Simulation summary

InGaZnO4 (amorphous, low density, 5.24 g/cm³), Ga atom (bonded to 4 O; 3.77 Å from the defect) at an O vacancy (charge +2; the missing O was bonded to 1 Ga and 3 Zn; nearest metals Zn at 1.8 Å, Ga at 2.0 Å, Zn at 2.8 Å, Zn at 2.8 Å and In at 3.5 Å)
functional: r2SCAN
remark: not checked against measurements; a learned potential made the glass; includes a lasting rearrangement of the glass; without the cell's charged background, about 0.2 eV higher per unit of positive charge; with the core hole its sign may differ
initial-state Ga 1s core-level binding energy shift relative to the Ga average in the defect-free film: 0.07 eV
initial-state Ga 1s core-level binding energy shift relative to the same atom in the defect-free structure: 0.11 eV